Calculations on P on O's site in beta-Ga2O3 in C2/m (charge +1, on the O site with 3 Ga at 1.84 to 1.94 Å, atom: P with 1 O at 1.74 Å and 3 Ga at 2.22 to 2.24 Å, part of the defect) with r2SCAN ΔSCF (remark: such values missed their lab check, which had only other elements) yield a P 2p BE shift referenced to the phosphorus-on-gallium defect with charge +2 of -4.55 eV, an initial-state term of ΔE_B(P 2p) (reference: P on the Ga site, defect charge +2) of -3.65 eV and a P 2p XPS shift due to final-state effects (referenced to phosphorus substituting for gallium in the +2 charge state) of -0.90 eV.

Calculations on polar orthorhombic (Pca2_1) HfO2, Zr on 50% of cation sites, dopants filling adjacent cation planes in turn, planes normal to the polar phase's c axis (unstressed Hf16Zr16O64 supercell, single-domain, long axis labelled 1, positive 3 along the polarization relative to the fluorite parent phase) with DFT (LDA) (remark: not checked against measurements) yield an elastic stiffness C44 of 92 GPa, an elastic stiffness C55 of 98 GPa and an elastic stiffness C66 of 138 GPa.

Calculations on the aqueous cleavage of the Si-N bond of SiF2-NH in the ring SiF2NH(SiH2NH)2 (a cluster model of silicon nitride) by HF with H3O⁺ (with 3 extra water molecules treated explicitly, 1 mol L⁻¹ preassembled etchant, via an associative pathway) with PBE0-D3(BJ)/SMD//B3LYP-D4 (remark: this method missed its lab check) yield a ΔG(separated reactants → reactant complex) at 25 °C of 26.8 kJ/mol, a ΔG of the first intermediate (adduct) vs. separated reactants at 25 °C of 13.4 kJ/mol, a ΔG(TS2, 2 H transfers) vs. separated reactants at 25 °C of 24.7 kJ/mol, a ΔG of the second intermediate vs. separated reactants (adduct, 25 °C) of -12.4 kJ/mol, a Gibbs energy ΔG of the Si–N bond-breaking transition state TS3 at 25 °C referenced to infinitely separated reactants of -1.9 kJ/mol and a product-complex free energy at 25 °C, referenced to the free reactants of -76.5 kJ/mol.

Calculations on dissociative ionization of gaseous IrCl(CO)2 by electron impact to give IrCl(CO) + CO⁺ + 2 e⁻ with ωB97M-V//ωB97X-D3(BJ) (remark: not checked against measurements; includes a large, rough spin-orbit shift) yield a 0 K thermochemical limit for the reaction of 16.46 eV.

Calculations on LaPdSb2 in P4/nmm (r2SCAN structure) with hybrid DFT (HSE06) (remark: without dispersion, so weakly bound layers or chains may lie too far apart) yield a (ρ₀λ)_a, constant mean free path of 14.0 ×10⁻¹⁶ Ω m², a resistivity–mean free path product for transport along c, constant-λ approximation of 61.4 ×10⁻¹⁶ Ω m² and a constant-mean-free-path ρλ (harmonic mean over the three principal axes) of 18.8 ×10⁻¹⁶ Ω m².

With hybrid DFT (HSE06), we obtain for one N atom replacing one O atom in amorphous In-Ga-Zn oxide (In:Ga:Zn atomic ratio 1:1:4) (O site originally coordinated by four Zn atoms at 1.94, 1.99, 2.01 and 2.02 Å) (remark: a learned potential made the glass; not checked against measurements, and a related check on crystals missed; a single hole may be bound too weakly; one site in one model; may include the glass's own relaxation; includes a lasting rearrangement of the glass) an E_c − ε(0/+1) of 0.75 eV and an ε(0/+1) − E_v of 1.65 eV.

Calculations on Mo substituting for Si at the Σ11 (113)[1-10] symmetric tilt grain boundary in fluorite CoSi2 (2.13 at/nm² of solute) with r2SCAN + Landauer transport (remark: this method missed its lab check on pure metals' clean boundaries; may not be converged) yield a solute-induced increase in specific grain boundary resistance of 2.16 fΩ m², a specific resistance (resistance × area) of 4.14 fΩ m², an average probability of electron reflection of 76.9 % and a Landauer conductance per unit area of 0.1856 ×10¹⁵ S/m².

Calculations on the Σ3 (110)/(114)[1-10] asymmetric tilt grain boundary in fcc Au with DFT (r2SCAN) (remark: not checked against measurements) yield a W_sep of 1.85 J/m2.

With r2SCAN+rVV10, we obtain for H2 adsorbed on MoCl4* + Cl* on a-Ta2O5 (from MoCl5, 4.7 OH/nm², one O moved from the surface to Mo on relaxation) (simulation cell cross-section 1.27 nm²) (remark: not checked against measurements; one patch of a glass that a learned potential made; the precursor's own reaction is doubtful; the reference surface relaxed to a lower form; the slab has a lower form) a non-dissociative adsorption energy (negative if bound) of -0.10 eV.

With harmonic transition-state theory on RPBE//rev-vdW-DF2, we obtain for the formation of CH3CC* and H* from CH3CCH* on the Al/Ni-terminated NiAl(110) slab with Al preadsorbed at an areal density of 12.8 nm⁻² (cell cross-section 0.94 nm^2) a log10 k_fwd (s⁻¹) at 200 °C of -6.5, a log10 k_fwd (s⁻¹) at 300 °C of -3.2, a log10 k_fwd (s⁻¹) at 400 °C of -0.8, a log10 k_b (s⁻¹ per site, unit coverages) at 300 °C of 4.8 and a log10 of the reactive sticking probability at 300 °C of -10.8.

Calculations on adsorbed CHOH on the Ru/Si-terminated (110) surface of CsCl-type RuSi with RPBE//rev-vdW-DF2 (remark: the same calculation in rev-vdW-DF2 missed its lab check) yield a ΔE_f (vs. CH4(g), H2O(g), H2(g)) of 2.25 eV.

Calculations on Sn in place of one Ni atom in the top plane of the Ni-terminated δ-Ni2Si(100) surface (axes b < a < c) with r2SCAN+rVV10 on rescaled rev-vdW-DF2 geometries (remark: the same calculation in rev-vdW-DF2 missed its lab check on pure metals; the clean slab may be magnetic) yield a substitution energy (Sn taken from solid α-Sn, Ni returned to ferromagnetic solid Ni) of -0.58 eV.

With DFT (r2SCAN), we obtain for RhSi in Pnma an unrelaxed bulk modulus (homogeneous strain, fixed internal coordinates) of 228 GPa.

With rev-vdW-DF2, we obtain for conversion of the ring species cyclo[C(CO)CHCHCHCH]* to cyclo[C(C)CHCHCHCH]* with release of O* onto Rh(211) a breaking O-C bond distance at the TS of 1.99 Å, an imaginary frequency of the transition state (magnitude, rigid slab) of 368 cm^-1, a net charge on the adsorbate at the saddle point (Bader partitioning) of -1.00 e and a ΔZPE‡ (forward) of -0.06 eV.

With ωB97M-V//ωB97X-D3(BJ), we obtain for the gas-phase dissociation GeMe3I⁻ (in loosely held pieces) → GeMe3⁻ + I (remark: not checked against measurements) a dissociation energy (T = 0 K) of 2.08 eV.

Calculations on CH2CHC(O)CHCHCCH adsorbed on Mo(110) with detailed balance with unit sticking on RPBE//rev-vdW-DF2 (remark: the same calculation in rev-vdW-DF2 missed its lab check on binding energies) yield a log10 of the desorption rate constant in s⁻¹ at 200 °C of -30.9, a log10 of the desorption rate constant in s⁻¹ at 300 °C of -21.7 and a log10 of the desorption rate constant in s⁻¹ at 400 °C of -15.3.

With RPBE on r2SCAN+rVV10 geometries, we obtain for one Co atom on free-standing monolayer 1H-MoTe2 with O in place of one Te of the upper face (remark: not checked against measurements) an energy barrier for penetration through the sheet from above, measured from the landing site of 0.72 eV, an energy barrier for penetration through the sheet from below, measured from the landing site of 0.17 eV and a penetration barrier through the sheet from the most stable site of 0.96 eV.

Calculations on W-for-Mo substitution at the (112)[1-10] symmetric tilt grain boundary in MoSi2 with the C11b structure (replacing Mo at the most compressed boundary site, coverage of one solute atom per 0.82 nm²) with DFT (r2SCAN) (remark: not checked against measurements) yield a bulk-to-segregation-site energy difference for the solute, substitutional in bulk MoSi2 as reference (negative = exothermic segregation) of 0.02 eV.

Calculations on an H atom (of a hydroxyl; nearest O at 0.983 and 1.78 Å; its O has Ga at 1.83 Å (which has 4 O), Ga at 2.07 Å (5 O)) at interstitial H (charge +1; as a hydroxyl; nearest metals Ga at 2.3 Å, Ga at 2.6 Å, Ga at 2.6 Å, Ga at 2.7 Å and Ga at 2.9 Å) in amorphous indium gallium oxide with an atomic In:Ga ratio of 1:5 with HSE06 on r2SCAN geometries (remark: such values missed their lab check, which had only other elements; a learned potential made the glass) yield a ²H quadrupole coupling constant C_Q of 0.234 MHz and an EFG asymmetry parameter η of 0.12.

Calculations on gaseous AsH2 (name: arsenic dihydride) with ωB97X-D3(BJ) yield a ZPE correction of 0.342 eV.

Calculations on an adatom of H on free-standing monolayer 2H-MoTe2 with r2SCAN+rVV10 yield a lowest-energy charge state for a mid-gap Fermi level of 1 e.

With r2SCAN molecular dynamics, we obtain for the recoil ejection of O from the surface of clean MgO(100) (outward normal impulse on an outermost oxygen atom bound to the surface via 5 magnesium neighbors, 1.41 nm² simulation cell at 0 K) (remark: not checked against measurements) a minimum recoil kinetic energy needed to escape the surface of 11.1 eV and a threshold recoil energy / frozen-atom removal energy of 1.16.

Calculations on Co at the Σ5 symmetric tilt grain boundary with [001] tilt axis and (210) GB plane in bcc Nb (solute coverage of one atom per 0.98 nm²) with RPBE (remark: the same calculation in r2SCAN missed its lab check; the two sides sheared, so it depends on the coverage) yield a minimum segregation energy over all sites, relative to a substitutional site in bulk Nb (negative if bound) of -0.73 eV.

With r2SCAN+rVV10//rev-vdW-DF2, we obtain for Mo(HCl)(NH) adsorbed on the Mo/N-terminated (001) surface of β-Mo2N (remark: the same calculation in rev-vdW-DF2 missed its lab check; some starts fell apart, so it may be short-lived) a ΔE_f [Mo(s), HCl(g), NH3(g), H2(g) reference] of 0.51 eV.